First-principles data

orthorhombic SrPbRu₂O₆ [#44] by PBE → cell parameter a 5.590 Å, lattice parameter b 7.897 Å, lattice constant c 5.680 Å, theoretical density 7.854 g/cm³, nearest-neighbor distance averaged over all atoms 2.110 Å
InGaAl2O6 [Cm], +4.5% biaxial strain in the (100) plane by PBEsol → cell parameter a 11.89 Å, lattice parameter b 3.225 Å, lattice constant c 6.107 Å, theoretical density 4.908 g/cm³, nearest-neighbor distance averaged over all atoms 1.852 Å, smallest first-neighbour distance of aluminum 1.779 Å